Computed values

Formula & Symmetry & Case & Method & Remark & Result \\
\hline
Ni2B & #140 & (001) in-plane biaxial strain of -2% & WC & - & density of electronic states g(E) within roughly 0.2 eV on either side of the Fermi level 0.556 states/eV per atom \\
LaPdIrGe2 & #119 & using the LaCoIrGe2 cell parameters & BLYP & - & density of electronic states g(E) within roughly 0.2 eV on either side of the Fermi level 0.841 states/eV per atom \\
Cu3Ni & #194 & - & HSE06 & - & density of electronic states g(E) within roughly 0.2 eV on either side of the Fermi level 0.293 states/eV per atom \\
TiFe2Co2Au & #44 & (001) in-plane biaxial strain of -1% & r2SCAN & doubtful & density of electronic states g(E) within roughly 0.2 eV on either side of the Fermi level 0.529 states/eV per atom; spin polarisation in the vicinity of the Fermi level -32.69 %; largest atomic spin magnetic moment 2.767 Bohr magnetons; ΔE vs. the undeformed cell 2.200 meV/atom; ⟨σ∥⟩ (tension positive) -2.755 GPa \\